DFT results

rev-vdW-DF2 predicts that C1b MnPtSn has a magnetization M of 1.20 Bohr magnetons per atom. Measurements on it find a saturation moment per atom of 1.17 μB (ground state).
revTPSS gives orthorhombic Ir2S3 (iridium sulfide) (Pbcn) a length of lattice vector a of 8.468 Å, a b-axis lattice constant of 6.016 Å and a lattice parameter c of 6.154 Å.